First-principles data

a-GaZnO (Ga:Zn = 2:1), O atom (bonded to 1 Ga and 3 Zn at 1.84 to 2.27 Å), sample 8, generated by quenching, no defect introduced
functional: r²SCAN
remark: such values missed their lab check; a learned potential made the glass
nuclear quadrupole coupling constant C_Q of ¹⁷O: 2.65 MHz
EFG asymmetry parameter η: 0.48

the second transition state in the aqueous oxidation of the Si-Si bond of SiH(SiH3)(OH)-SiH3 (a cluster model of silicon) by H2O2 with F⁻, 3 further explicit waters, etchant at 1 mol/L, its parts already together, multistep oxidation; at this point: Si-O forms, Si-Si breaks, O-O breaks and H transfer
functional: B3LYP-D4/C-PCM
length of the Si–Si bond to the leaving group: 2.507 Å
magnitude of the imaginary frequency ν‡: 427 cm^-1